W(110)-(2×1)-O, 0.5 ML O in threefold hollow sites, recoil ejection of W from the surface, kick along the outward normal to the W atom, which has 10 W-W and 2 W-O bonds to the surface and lies 1.14 Å below the highest atom, 1.13 nm² cell at 0 K; r2SCAN+rVV10 on r2SCAN geometries (remark: the same calculation in r2SCAN missed its lab check on differences between elements' cohesive energies; the free atom's calculated spin isn't the real one's); energy required to fully detach neutral W without re-optimisation of any atomic positions: 11.80 eV
(111) face of silicon with F at a coverage of 5.2 nm⁻² substituting for Cl in an original termination of one Cl per outermost atom, recoil ejection of SiF from the surface, kick along the outward normal to the group SiF as a whole, which has 3 Si-Si bonds to the surface and whose Si lies 2.06 Å below the highest atom, 1.15 nm² cell at 0 K; PBEsol on r2SCAN geometries (remark: the same calculation in r2SCAN missed its lab check on differences between elements' cohesive energies); frozen-geometry removal energy E_rem of neutral SiF: 5.93 eV
H-terminated Si0.5Ge0.5(100)-(2×1) (one H per dimer atom) after addition of 1.6 HF per nm², recoil ejection of H from the surface, kick along the outward normal to the H atom, which has 1 H-Ge bond to the surface and is outermost, 1.22 nm² cell at 0 K; HSE06 on r2SCAN geometries (remark: not checked against measurements); energy required to fully detach neutral H without re-optimisation of any atomic positions: 3.15 eV
rearranged form of bare β-Ga2O3(010), recoil ejection of Ga from the surface, kick 25° from the outward normal at a random open azimuth to the Ga atom, which has 4 Ga-O bonds to the surface and lies 0.29 Å below the highest atom, 1.37 nm² cell at 0 K; PBEsol on r2SCAN geometries (remark: not checked against measurements); energy required to fully detach neutral Ga without re-optimisation of any atomic positions: 11.76 eV
fluorinated monoclinic ZrO2(001) surface with 7.5 bridging fluorine atoms per square nanometre, recoil ejection of ZrF2 from the surface, kick along the outward normal to the group ZrF2 as a whole with ligands that it shared with its neighbours, which has 4 Zr-O and 2 F-Zr bonds to the surface and whose Zr lies 1.14 Å below the highest atom, 1.07 nm² cell at 0 K; PBEsol on r2SCAN geometries (remark: not checked against measurements); frozen-geometry removal energy E_rem of neutral ZrF2: 16.98 eV
initially bare Mo(110), then modified (added F: 21.5 per nm²), recoil ejection of F from the surface, kick along the outward normal to the F atom, which has 1 F-Mo bond to the surface and is outermost, 0.84 nm² cell at 0 K; PBEsol on r2SCAN geometries (remark: the same calculation in r2SCAN missed its lab check on differences between elements' cohesive energies); energy required to fully detach neutral F without re-optimisation of any atomic positions: 5.92 eV
H/Ge(100)-(2×1) (two H per dimer, one on each atom), recoil ejection of Ge from the surface, kick along the outward normal to the Ge atom, which has 4 Ge-Ge bonds to the surface and lies 2.72 Å below the highest atom, 1.28 nm² cell at 0 K; r2SCAN+rVV10 on r2SCAN geometries (remark: the same calculation in r2SCAN missed its lab check on differences between elements' cohesive energies); energy required to fully detach neutral Ge without re-optimisation of any atomic positions: 7.79 eV
β-Si3N4(0001) with 6.0 F per nm² and 6.0 NH per nm², recoil ejection of NH from the surface, kick 25° from the outward normal at a random open azimuth to the group NH as a whole, which has 2 N-Si bonds to the surface and whose N lies 1.32 Å below the highest atom, 1.50 nm² cell at 0 K; HSE06 on r2SCAN geometries (remark: not checked against measurements); frozen-geometry removal energy E_rem of neutral NH: 7.58 eV